Q: What does DD-r2SCAN give for the Fe<sub>i</sub> defect in monoclinic HfO<sub>2</sub> (lowest-energy configuration for each charge state) (remark: the supercell may bias an open shell's anisotropy; not checked against measurements)?
A: The lowest principal value of the force dipole tensor at defect charge q = +2, Fermi level at the top of the valence band (positive when it dilates the crystal) is -0.2 eV, the median eigenvalue of P<sub>ij</sub> for q = +2 and E<sub>F</sub> = E<sub>v</sub> (positive = lattice expansion) is 9.9 eV and the P<sub>1</sub> in the +2 charge state for E<sub>F</sub> = E<sub>v</sub> (elastic dipole principal values ordered P<sub>1</sub> ≥ P<sub>2</sub> ≥ P<sub>3</sub>, positive for dilatation of the crystal) is 18.1 eV.